First-principles data

DFT (PBEsol) run on F1 S1 Sm1 (P4/nmm, No. 129), V_Sm⁰ center, calculated in a cell of 24 atoms finished: mean radial shift ⟨Δr⟩ of the defect's first neighbours (negative if inward) = 0.188 Å, maximum atomic displacement in the host lattice = 0.189 Å
r2SCAN meta-GGA run on B2 Ir5 Mg2 Zn1 (P4/mbm, No. 127), Ir_Zn⁰ center, calculated in a cell of 40 atoms finished: mean radial shift ⟨Δr⟩ of the defect's first neighbours (negative if inward) = 0.021 Å, maximum atomic displacement in the host lattice = 0.058 Å
r2SCAN meta-GGA run on Rh1 Ru5 (R32, No. 155), V_Ru⁰ center (next to 2 Rh and 10 Ru), calculated in a cell of 24 atoms finished: mean radial shift ⟨Δr⟩ of the defect's first neighbours (negative if inward) = -0.021 Å, maximum atomic displacement in the host lattice = 0.044 Å
r2SCAN meta-GGA run on Ni1 Si1 Ta1 (P6̄2m, No. 189), V_Ni⁰ center, calculated in a cell of 27 atoms finished: mean radial shift ⟨Δr⟩ of the defect's first neighbours (negative if inward) = -0.042 Å, maximum atomic displacement in the host lattice = 0.296 Å
r2SCAN meta-GGA run on Co1 S2 Te1 (R3̄m, No. 166), Co_S⁰ center, calculated in a cell of 28 atoms finished: mean radial shift ⟨Δr⟩ of the defect's first neighbours (negative if inward) = 0.064 Å, maximum atomic displacement in the host lattice = 0.593 Å
r2SCAN meta-GGA run on In2AsBi (P-4m2), neutral In-on-As antisite, 32-atom cell finished: mean radial shift ⟨Δr⟩ of the defect's first neighbours (negative if inward) = 0.108 Å, maximum atomic displacement in the host lattice = 0.263 Å
r2SCAN meta-GGA run on Co1 Ir2 Mn1 (P4/mmm, No. 123), V_Mn⁰ center, calculated in a cell of 32 atoms finished: mean radial shift ⟨Δr⟩ of the defect's first neighbours (negative if inward) = -0.048 Å, maximum atomic displacement in the host lattice = 0.067 Å
r2SCAN meta-GGA run on Li1 Nb4 O6 (Pmmm, No. 47), V_Nb⁰ center (site 1 of 3), calculated in a cell of 33 atoms finished: mean radial shift ⟨Δr⟩ of the defect's first neighbours (negative if inward) = 0.051 Å, maximum atomic displacement in the host lattice = 0.107 Å
r2SCAN meta-GGA run on Al4 Ir1 Ni2 Ru1 (R3̄m, No. 166), Al_Ir⁰ center, calculated in a cell of 32 atoms finished: mean radial shift ⟨Δr⟩ of the defect's first neighbours (negative if inward) = 0.052 Å, maximum atomic displacement in the host lattice = 0.058 Å
r2SCAN meta-GGA run on Ba3 Fe1 O9 Ta2 (P3̄m1, No. 164), V_O⁰ center (next to 2 Ta), calculated in a cell of 30 atoms finished: mean radial shift ⟨Δr⟩ of the defect's first neighbours (negative if inward) = 0.045 Å, maximum atomic displacement in the host lattice = 0.054 Å
r2SCAN meta-GGA run on Ca1 Mg1 Y2 (P4mm, No. 99), Y_Mg⁰ center, calculated in a cell of 32 atoms finished: mean radial shift ⟨Δr⟩ of the defect's first neighbours (negative if inward) = 0.042 Å, maximum atomic displacement in the host lattice = 0.120 Å
DFT (PBEsol) run on As1 Ga1 In2 P2 (P3̄m1, No. 164), V_In⁰ center, calculated in a cell of 24 atoms finished: mean radial shift ⟨Δr⟩ of the defect's first neighbours (negative if inward) = -0.062 Å, maximum atomic displacement in the host lattice = 0.416 Å
r2SCAN meta-GGA run on Al3 Au1 Rh2 Zr3 (P6̄2m, No. 189), V_Al⁰ center, calculated in a cell of 27 atoms finished: mean radial shift ⟨Δr⟩ of the defect's first neighbours (negative if inward) = -0.045 Å, maximum atomic displacement in the host lattice = 0.251 Å
r2SCAN meta-GGA run on Ba1 Co2 O5 Y1 (P4/mmm, No. 123), V_Ba⁰ center, calculated in a cell of 36 atoms finished: mean radial shift ⟨Δr⟩ of the defect's first neighbours (negative if inward) = 0.058 Å, maximum atomic displacement in the host lattice = 0.082 Å
r2SCAN meta-GGA run on Al1 Ca2 Ge4 Pt3 (P4̄m2, No. 115), V_Pt⁰ center (5-fold site), calculated in a cell of 30 atoms finished: mean radial shift ⟨Δr⟩ of the defect's first neighbours (negative if inward) = -0.124 Å, maximum atomic displacement in the host lattice = 0.207 Å
r2SCAN meta-GGA run on Ta2 Ti1 W5 (I4/mmm, No. 139), W_Ti⁰ center, calculated in a cell of 32 atoms finished: mean radial shift ⟨Δr⟩ of the defect's first neighbours (negative if inward) = -0.017 Å, maximum atomic displacement in the host lattice = 0.017 Å